formula; case; method; remark; quadrupole coupling C_Q of ¹⁷O [MHz]
amorphous InGaZnO₄ (a-InGaZnO₄); "O atom (bonded to 2 In, 1 Ga and 1 Zn; 3.15 Å from the defect) at an O vacancy holding two H (charge 0; as two H on metals; the missing O was bonded to 1 Ga and 3 Zn; nearest metals Zn at 1.7 Å, Zn at 1.9 Å, Zn at 2.5 Å, Ga at 3.1 Å and In at 3.4 Å)"; HSE06 on r2SCAN geometries; "such values missed their lab check; a learned potential made the glass"; -3.10